- Nb2AgS4 (2L): r²SCAN+rVV10 perpendicular interlayer spring constant per unit area (k_⊥) 77.4 GPa/nm, shear stiffness per unit area 10.5 GPa/nm, z_min(upper-layer nuclei) − z_max(lower-layer nuclei) 3.027 Å
- bilayer Nb2SiTe4: r²SCAN+rVV10 perpendicular interlayer spring constant per unit area (k_⊥) 50.1 GPa/nm, shear stiffness per unit area 15.4 GPa/nm, z_min(upper-layer nuclei) − z_max(lower-layer nuclei) 3.429 Å
- InSiTe3 (2L): r²SCAN+rVV10 perpendicular interlayer spring constant per unit area (k_⊥) 39.6 GPa/nm, shear stiffness per unit area 12.7 GPa/nm, z_min(upper-layer nuclei) − z_max(lower-layer nuclei) 3.434 Å
- GeBi2Se4 (2L): r²SCAN+rVV10 perpendicular interlayer spring constant per unit area (k_⊥) 36.9 GPa/nm, shear stiffness per unit area 9.8 GPa/nm, z_min(upper-layer nuclei) − z_max(lower-layer nuclei) 2.832 Å
- MnBi2Se4 (2L): r²SCAN+rVV10 perpendicular interlayer spring constant per unit area (k_⊥) 36.6 GPa/nm, shear stiffness per unit area 15.2 GPa/nm, z_min(upper-layer nuclei) − z_max(lower-layer nuclei) 2.893 Å
- bilayer NbSe2I2: r²SCAN+rVV10 perpendicular interlayer spring constant per unit area (k_⊥) 35.9 GPa/nm, shear stiffness per unit area 8.3 GPa/nm, z_min(upper-layer nuclei) − z_max(lower-layer nuclei) 2.639 Å
- MoS2 (2L): r²SCAN+rVV10 perpendicular interlayer spring constant per unit area (k_⊥) 74.6 GPa/nm, shear stiffness per unit area 24.4 GPa/nm, z_min(upper-layer nuclei) − z_max(lower-layer nuclei) 3.122 Å
- bilayer TaTcTe4: r²SCAN+rVV10 perpendicular interlayer spring constant per unit area (k_⊥) 39.8 GPa/nm, shear stiffness per unit area 19.8 GPa/nm, z_min(upper-layer nuclei) − z_max(lower-layer nuclei) 2.832 Å
- IrNiTe4 (2L): r²SCAN+rVV10 perpendicular interlayer spring constant per unit area (k_⊥) 101.4 GPa/nm, shear stiffness per unit area 27.1 GPa/nm, z_min(upper-layer nuclei) − z_max(lower-layer nuclei) 2.605 Å
- bilayer NbSe2Br2 (space group 12): r²SCAN+rVV10 perpendicular interlayer spring constant per unit area (k_⊥) 42.6 GPa/nm, shear stiffness per unit area 9.8 GPa/nm, z_min(upper-layer nuclei) − z_max(lower-layer nuclei) 2.253 Å
- CrCuP2Se6 (2L): r²SCAN+rVV10 perpendicular interlayer spring constant per unit area (k_⊥) 49.6 GPa/nm, shear stiffness per unit area 11.1 GPa/nm, z_min(upper-layer nuclei) − z_max(lower-layer nuclei) 3.397 Å
- bilayer SiTe2: r²SCAN+rVV10 perpendicular interlayer spring constant per unit area (k_⊥) 46.3 GPa/nm, shear stiffness per unit area 12.2 GPa/nm, z_min(upper-layer nuclei) − z_max(lower-layer nuclei) 3.546 Å
- TiGeTe (2L): r²SCAN+rVV10 perpendicular interlayer spring constant per unit area (k_⊥) 37.1 GPa/nm, shear stiffness per unit area 34.4 GPa/nm, z_min(upper-layer nuclei) − z_max(lower-layer nuclei) 2.986 Å
- bilayer CoNiSe4: r²SCAN+rVV10 perpendicular interlayer spring constant per unit area (k_⊥) 126.5 GPa/nm, shear stiffness per unit area 21.9 GPa/nm, z_min(upper-layer nuclei) − z_max(lower-layer nuclei) 2.598 Å
- MnSb2F12 (2L): r²SCAN+rVV10 (remark: this method failed a lab check: normal stiffness) perpendicular interlayer spring constant per unit area (k_⊥) 57.4 GPa/nm
- bilayer Sr2FeO3Br: r²SCAN+rVV10 (remark: this method failed a lab check: normal stiffness) perpendicular interlayer spring constant per unit area (k_⊥) 34.3 GPa/nm